Q: What does transition-state theory on optB88-vdW//r²SCAN+rVV10 give for the reaction O-H* + Ru(tmm)(CO)3 → O-Ru(CO)3(tmm·H)* (Ru(tmm)(CO)3 = tricarbonyl(trimethylenemethane)ruthenium) on (001)-oriented monoclinic HfO$_2$ with an aminated surface of 3.8 NH$_2$ bridges and 3.8 OH bridges per nm² (1.06 nm² cell, gas at 10 Pa) (remark: r2SCAN+rVV10 missed its lab check on sticking probabilities; a lower path may exist; a lower, reacted state exists; crowded by its periodic images; the slab has a lower form; with estimated vibrations)?
A: The log₁₀ of the net reaction rate per surface site (s⁻¹) at 150 °C, side reactions ignored is -21.0, the log₁₀ of the net reaction rate per surface site (s⁻¹) at 250 °C, side reactions ignored is -16.9, the log₁₀ of the net reaction rate per surface site (s⁻¹) at 350 °C, side reactions ignored is -14.1 and the log₁₀ of the net reaction rate per surface site (s⁻¹) at 450 °C, side reactions ignored is -12.1.